DFT results

TlHgCl3 in Pnma by SevenNet-l3i5 (machine-learned potential) -> formation energy -0.83 eV/atom
SrHN in Pnma by LDA (remark: doubtful: it includes the strain energy of another functional's geometry) -> formation energy -1.15 eV/atom
Cs$_{4}$K$_{3}$RbCd$_{8}$Sb$_{4}$As$_{4}$ in P1, No. 1 by PBEsol -> formation energy -0.39 eV/atom
Pd$_{4}$MgAl$_{3}$ in Im$\bar{3}$m, No. 229 by HSE06 (remark: doubtful: it includes the strain energy of another functional's geometry) -> formation energy -1.02 eV/atom
RaCd$_{2}$P$_{2}$ in P$\bar{3}$m1, No. 164 by r²SCAN+SOC (remark: doubtful: it includes the strain energy of another functional's geometry) -> formation energy -0.68 eV/atom
Ir$_{2}$Co$_{2}$NiAl$_{5}$ in P2/m, No. 10 by r²SCAN -> formation energy -0.75 eV/atom
AgGa$_{2}$Al$_{3}$ in C2/m, No. 12 by LDA (remark: doubtful: it includes the strain energy of another functional's geometry) -> formation energy 0.00 eV/atom
RhSeI in P21/m by r²SCAN (remark: doubtful: it includes the strain energy of another functional's geometry) -> formation energy -0.50 eV/atom
Zr$_{2}$Nb$_{2}$Fe$_{4}$As$_{3}$P in Pm, No. 6 by PET-OMat-S (machine-learned potential) -> formation energy -0.69 eV/atom
Pd$_{2}$Cu$_{2}$Ag$_{3}$ in Cm, No. 8 by PET-OMat-S (machine-learned potential) -> formation energy -0.03 eV/atom
Zr$_{2}$AgIn in P4/mmm, No. 123 by PET-MAD-S 1.6 (machine-learned potential) -> formation energy -0.19 eV/atom
RhSn2 in I4/mcm by BEEF-vdW (remark: doubtful: it includes the strain energy of another functional's geometry) -> formation energy -0.35 eV/atom
Sc$_{3}$Pd$_{2}$Al$_{4}$ in P$\bar{6}$, No. 174 by PBEsol -> formation energy -0.76 eV/atom
Cu6BiAsTe8 in Amm2 by r²SCAN -> formation energy -0.08 eV/atom
WFe5Al4 in P4/mmm by r²SCAN (remark: doubtful: it relaxed to a cell whose proportions differ from the given one's by over 8%) -> formation energy -0.07 eV/atom
Fe$_{4}$Co$_{2}$SnSi in P$\bar{4}$m2, No. 115 by PBEsol -> formation energy -0.19 eV/atom